crystal  system  method  remark  QTAIM charge of the reacting Ta atom at the transition state [e]  QTAIM charge of the reacting N atom at the transition state [e]  QTAIM charge of the reacting C atom at the transition state [e]  QTAIM charge of the reacting H atom at the transition state [e]
bare cubic TaN(100), distorted  reaction hexyne → C6H9* + H* (by C-H scission, with the H going to the surface's N; hexyne = 3-hexyne), 1.54 nm² cell  r2SCAN+rVV10  a structure isn't fully relaxed; the ideal slab's distortion is peculiar to this cell  1.95  -1.73  -0.39  0.34